compound & symmetry & case & method & remark & result \\
\hline
AlCuW & No. 151 & (0001)-oriented surface, t_film = 8.5 Å & DFT-r2SCAN & - & work function 4.53 eV \\
Sn2ZnCdRb4 & No. 12 & Ag incorporated on the Zn sublattice (Ag_Zn), 1 of 4 replaced & DSH & - & calculated widest gap near the Fermi level 0.269 eV; largest spin moment on one atom 0.159 μB \\
Ga4As3Sb & No. 25 & Sn incorporated on the As sublattice (Sn_As) (site 1 of 2), 1 of 12 replaced & DFT-r2SCAN & doubtful & substitution energy 1.43 eV \\
CoTi3Zr3Se2 & No. 189 & - & MACE-MPA-0 (machine-learned potential) & - & bulk modulus 145 GPa \\